formula, symmetry, case, experiment, theory, remark, result
ordered Na0.5Li0.5Se0.25S0.75, P3m1, -, -, PBE, -, density 2.378 g cm⁻³; mean nearest-neighbour distance 2.514 angstrom; cell length a 4.317 angstrom; unit-cell parameter c 10.17 angstrom; avg. NN distance (S) 2.230 angstrom; avg. NN distance (Se) 2.309 angstrom
SnGeSi4, P-1, -, -, r²SCAN, doubtful: it includes the strain energy of another functional's geometry, formation energy 0.06 eV/atom
rock-salt scandium(III) nitride, Fm-3m, "(001) slab, 8.9 Å slab", -, PET-OMat-S (machine-learned potential), -, specific surface energy 1.16 J/m^2
WMoSe4, C2/m, -, -, r²SCAN+D3(BJ), -, avg. interlayer spacing 6.516 angstrom
Ba4Zn2AsPBi2, Cm, -, -, PET-OMat-S (machine-learned potential), -, arithmetic mean of the Voigt and Reuss shear moduli 15.15 GPa; modulus of elasticity (Hill average) 38.99 GPa; highest zone-center phonon frequency of the computed cell 223.5 cm^-1; mixing energy relative to Ba2ZnAsBi and Ba2ZnPBi in the Ima2 structure -0.575 meV/atom; Hill-averaged Poisson ratio 0.287; longitudinal sound velocity vl (polycrystalline) 2.966 km s⁻¹
Ti2AlN, P63/mmc, -, "a = 2.99, c = 13.61 Å", PBEsol, -, cell length a 2.965 angstrom; unit-cell parameter c 13.52 angstrom
HfS3 (hafnium trisulphide), P2_1/m, "2D sheet, 1L nanosheet", -, PBE+D3(BJ), -, formation energy -1.31 eV/atom
LiAlS2 (lithium aluminum disulfide), P3m1, "lead dopant on an aluminum site (PbAl), on 1 of 9 sublattice sites", -, r²SCAN, doubtful: it includes the strain energy of another functional's geometry, energy of substitution 2.42 eV
ordered AlAs0.25P0.75, P-43m, -, -, PBE, -, calculated band gap Eg 1.31 eV
CsCl-type SiCo, Pm-3m, "(110) surface, 17.7 Å film", -, PBEsol, -, density of states within about 0.2 eV of the Fermi energy 0.722 states/eV per atom; DOS spin polarization near EF -31.26 %; maximum local spin moment 0.594 μB
HfZrO4, C2/m, "(100) surface, 17.7 Å film", -, PBE, "doubtful: the cells may differ in a second way, such as a distortion that only some of them made, so their differences needn't come from the stated change", specific surface energy 0.59 J/m^2
SnHfS3, Pnma, "(010) slab, 7.4 Å slab", -, PBEsol, -, valence band maximum below the vacuum level 5.96 eV
ScIn3O6, R3, -, -, MACE-MPA-0 (machine-learned potential), -, K0 156 GPa
ordered Sn0.75Ge0.25O, -, 2D sheet, -, PBEsol, doubtful, valence band maximum below the vacuum level 5.40 eV
chalcopyrite copper aluminium disulphide, I-42d, "(110) slab, 7.5 Å slab", -, PBE, -, electron affinity (EA) 3.73 eV
TaMo, Pm-3m, "(110) slab, 13.6 Å slab", -, PBEsol, -, vacuum work function 4.70 eV
W2MoSi6, Immm, "(010) slab, 7.9 Å slab", -, WC, doubtful: it includes the strain energy of another functional's geometry, specific surface energy 2.59 J/m^2
RuIrGaAl, P4mm, "(110) surface, 6.3 Å film", -, MS2, -, density of states within about 0.2 eV of the Fermi energy 0.770 states/eV per atom
ordered Ta0.5Nb0.5N, P-6m2, "(11-20) slab, 5.9 Å slab", -, PBEsol, -, vacuum work function 3.99 eV
Pb2ZrTiO6, Amm2, "(010) surface, 8.0 Å film", -, PBE, -, valence band maximum below the vacuum level 5.12 eV
GdScO3 (gadolinium scandium oxide), Pnma, -, -, PBE, -, maximum local spin moment 6.788 μB
face-centered cubic metallic silver, -, "(001) slab, 8.0 Å slab", -, PBEsol, -, density of states within about 0.2 eV of the Fermi energy 0.263 states/eV per atom
MgZn5O6, Cm, -, -, PBEsol, doubtful: it includes the strain energy of another functional's geometry, formation energy -1.66 eV/atom
ordered Hf0.5Ti0.5S2, P2/m, "2D sheet, 1L nanosheet", -, PBE+D3(BJ), -, energy of cleavage 0.45 J/m^2
ordered Ni2Ge0.25Si0.75, Pm, -, -, PBE, -, cell length a 5.078 angstrom; cell length b 3.751 angstrom; unit-cell parameter c 7.121 angstrom; density 7.669 g cm⁻³; mean nearest-neighbour distance 2.333 angstrom; β angle of the conventional unit cell 90.30 degrees
Ba3GaN3, -, "slab model of the (0001) surface, roughly 8 angstroms thick, using the ordered phase's crystallographic axes", -, r²SCAN, -, valence band maximum below the vacuum level 2.94 eV
AgBiCrMoO8, I-4, -, -, rVV10+U, -, average volume per atom 13.4 Å³ per atom
rutile VO2, P42/mnm, "(001) surface, 7.0 Å film", -, PBEsol, -, mean nearest-neighbour distance 1.822 angstrom; film thickness (nucleus to nucleus) 5.596 angstrom; smallest interatomic separation 1.760 angstrom
pyrite-type palladium diselenide, -, "cobalt dopant on a palladium site (CoPd), doped with 12.5% cobalt", -, PBE, -, density of states within about 0.4 eV of the Fermi energy 0.589 states/eV per atom
CoAgCu, P2_1/m, -, -, EAM (force field), -, K0 133 GPa
OsRhAl2, Fm-3m, "(110) slab, 8.4 Å slab", -, r²SCAN+SOC, -, vacuum work function 4.86 eV
W2Se3S, Cm, "sheet, 1 layer", -, r²SCAN, doubtful, valence band maximum below the vacuum level 5.61 eV